α-Al2O3 [R-3c], Cl on O's site next to Si on Al's site, in its lowest form at each charge; DD-r2SCAN (remark: the supercell may bias an open shell's anisotropy; not checked against measurements); lowest principal value of the elastic dipole (positive if it expands the crystal) (charge -1, Fermi level at the valence band top) 23.9 eV; middle principal value of the elastic dipole (positive if it expands the crystal) (charge -1, Fermi level at the valence band top) 39.9 eV; highest principal value of the elastic dipole (positive if it expands the crystal) (charge -1, Fermi level at the valence band top) 52.1 eV
α-cristobalite SiO$_{2}$(101) surface with 4.9 single silanol groups per nm², gain peak (mostly the O-H stretch of hydrogen-bonded OH bonded to Si; the lower in wavenumber of 2 such) in the infrared difference spectrum (after less before, reacting groups only, field normal to the surface, 20 cm-1 line width) of the step O-HfCl3* + HCOOH → O-HfCl2(O2CH)* + HCl (earlier: HfCl4 binds at O-H and loses Cl as HCl), slab model with a cell area of 1.6 nm²; r2SCAN+rVV10 (remark: such values missed their lab check in r2SCAN+rVV10; the product may have lower forms); harmonic wavenumber 3611 cm-1
polar orthorhombic (Pca21) ZrO$_{2}$ with Si on 3.12% of the cation sites and Sn on 3.12% of the cation sites, zero stress, one Zr$_{30}$SiSnO$_{64}$ SQS supercell, coherent switching path through the t-phase; HSE06 on r2SCAN+rVV10 geometries; computed band gap (at the transition state) 5.3 eV
solid Ga2(C4H7O3)2(Me)4 (C4H7O3 has SMILES COC(=O)C(C)[O-]), crystallizing as discrete molecules in P21, with Z = 2 for the primitive cell; rev-vdW-DF2; density 1.534 g/cm³; lattice constant along the unique axis 15.891 Å; lowest optical phonon wavenumber at Γ 15 cm-1
Si(100)-(2×1):H,NH$_{2}$ with one of each on every dimer and all NH$_{2}$ along the same edge of the row, S atom (in F4S, which has no bond to the surface; bonded to 4 F) of reacted SF6 (split into F4S (with no bond to the surface) and 2 × F (on Si)), θ = 0.85 nm⁻²; r2SCAN on r2SCAN+rVV10 geometries (remark: other products may be lower); Bader charge of S (ground state) 2.57 e
h-BN, boron antisite on the nitrogen site (B$_\text{N}$), at the measured lattice, charge +1, spin 1/2, about C1 symmetry, nucleus: B with 3 B at 1.69 to 1.83 Å and 1 N at 1.77 Å, part of the defect and with the most spin; HSE06 (remark: the state is in doubt); quadrupole coupling eQVzz/h of ¹¹B -3.50 MHz; field-gradient asymmetry η 0.22; net spin on the atom (in its Voronoi cell) 0.383 electrons; net s spin on the atom (in its PAW sphere) 0.014 electrons; net p spin on the atom (in its PAW sphere) 0.256 electrons
restructured clean β-Si$_{3}$N$_{4}$(0001) after a surface uptake of 0.7 HF nm⁻², in-plane supercell area: 1.50 nm2; r2SCAN+rVV10 (remark: from a provisional projection); mean ICOHP of the intact back bonds to Si before the modification (surface N bonded to 1 H of the added atoms) -10.50 eV; mean ICOHP of the intact back bonds to Si after the modification (surface N bonded to 1 H of the added atoms) -8.39 eV
Na$_{2}$Si$_{2}$O$_{5}$ (amorphous), one Ar atom, static, min.-energy site, 1 cell, d(center–nearest atom) = 2.82 Å in pristine glass, min. contact d(Ar···Na) = 2.89 Å; r2SCAN+rVV10 (remark: a learned potential made the glass); Bader charge of Ar -0.02 e; largest displacement of an atom of the glass 0.14 Å; strain energy of the glass 0.04 eV
scission of surface-bound RuCl2(CO)3 into surface-bound RuCl2(CO)2 and CO on the Al/Ru termination of RuAl(110); rev-vdW-DF2 (remark: this method missed its lab check; the barrier may be too low, as DFT didn't follow the whole path; it probably has a faster way to split); activation barrier from the adsorbed reactant 0.30 eV; energy of the transition state relative to the gas-phase reactant -4.60 eV
MgZnO2 (Pmc21) with Si on 3.12% of the Zn sites (6.6×10²⁰ cm⁻³), ordered alloy, periodic array of neutral dopants, at the undoped r2SCAN lattice, no spin-orbit coupling; TASK on r2SCAN geometries (remark: the same calculation in HSE06 missed its lab check); computed change in the band gap (undoped host with as many electrons in jellium) -0.094 eV; rise of the absorption edge (undoped host with as many electrons in jellium) 0.950 eV; optical effective mass (undoped host with as many electrons in jellium) 0.511 m_e; unscreened plasma energy (undoped host with as many electrons in jellium) 1.89 eV
MgO [Fm-3m], B on Mg's site next to Ti on Mg's site, charge 0, spin 3/2, about C1 symmetry, nucleus: O with 1 B at 1.54 Å and 5 Mg at 2.08 to 2.33 Å, 4.44 Å from the atom with the most spin; r2SCAN on HSE06 geometries (remark: a state with opposed spins is lower; the ground state is unsure; in a test radical the isotropic part was over 25% off the all-electron value); isotropic ¹⁷O hyperfine coupling a -23.8 MHz; axial ¹⁷O hyperfine coupling b (A∥ = a + 2b) -2.02 MHz
clean (11$\bar{2}$0) surface of the 4H polytype of SiC, C atom (bonded to H, N and C, and to C of the surface; one of 2 alike) of intact adsorbed pyridine, θ = 0.93 nm⁻²; HSE06 ΔSCF on r2SCAN+rVV10 geometries; core-level C 1s binding energy (from the vacuum level of the adsorbate-free surface, calibrated to one measured line) 291.07 eV; core-level C 1s binding-energy shift (relative to the substrate's own line) 3.17 eV
amorphous indium zinc oxide with an atomic In:Zn ratio of 5:1, Zn atom (bonded to 5 O; 3.00 Å from the defect) at an O vacancy (charge +2; the missing O was bonded to 2 In and 1 Zn; nearest metals Zn at 2.3 Å, In at 2.3 Å, In at 2.5 Å, Zn at 3.0 Å and Zn at 3.1 Å); LAK on r2SCAN geometries (remark: such values missed their lab check; a learned potential made the glass); quadrupole coupling C_Q of ⁶⁷Zn -17.9 MHz
bare, unpassivated (100) TiN, surface Ti atom (bonded to 5 N, and to O of the adsorbate; 0.1 Å below the adsorbate-free surface's top heavy atom; one of 3 alike) beside intact adsorbed Si(OEt)4, θ = 0.86 nm⁻²; RPBE ΔSCF on r2SCAN+rVV10 geometries (remark: its lab check passed, but had no case like this; its calibration, in a metal, may not carry over); core-level Ti 2p3/2 binding energy (from the Fermi level, calibrated to one measured line) 454.87 eV
amorphous Ga-Zn oxide (Ga:Zn = 2:1), O atom (bonded to 2 Ga and 1 Zn; 2.66 Å from the defect) at interstitial H (charge +1; as a hydroxyl; nearest metals Zn at 2.4 Å, Ga at 2.5 Å, Ga at 2.8 Å, Ga at 2.8 Å and Ga at 2.9 Å); LAK on r2SCAN geometries (remark: such values missed their lab check; a learned potential made the glass; includes a lasting rearrangement of the glass; the sign means little, as η is near 1); quadrupole coupling C_Q of ¹⁷O 4.45 MHz
C on O's site with added H near the interface of amorphous HfO2 on amorphous InGa3Zn2O8, 6.8 Å into the amorphous InGa3Zn2O8 from interface 2; HSE06 (remark: one site in one model; one charge is only metastable; the glass itself may hold the carrier; the passivant doesn't stay bonded at the defect; includes a wider rearrangement of the stack; an unsure charge correction; its depth differs with its charge; this method missed its lab check); transition level above valence band of amorphous InGa3Zn2O8 (+7/+5) 2.90 eV